Computed values

Hf substituting for Al at the 180° domain wall on (21-30) in wurtzite AlN, kinked IDB* (one kink per 2½ cells) advancing by kink motion, +2% biaxial strain in the plane normal to the polar axis, defect charge +1, wall area per defect 82 Å² / PBEsol on r²SCAN+rVV10 geometries (remark: not checked against measurements; uncorrected for its images' field, which can attract the wall) / activation energy for the domain wall to step through the defect (easier direction) 0.520 eV / ΔE‡ of the domain-wall step through the defect, harder direction 0.526 eV / overall energy barrier for the domain wall to pass the defect, easier direction 0.866 eV / ΔE_barrier for the DW to pass the defect, overall, harder direction 0.882 eV
hexagonal Au1 In1 Lu1 (P-62m), relaxed using the r2SCAN functional / LAK + Boltzmann transport with a constant mean free path (remark: the same calculation in r2SCAN missed its lab check; so anisotropic that a polycrystal's value can lie far from the mean) / Hall carrier concentration nH at 295 K (from the magnitude of the mean RH) 0.320 ×10²² cm⁻³ / Hall mobility μH at 295 K per nanometer of mean free path 8.09 cm2/V·s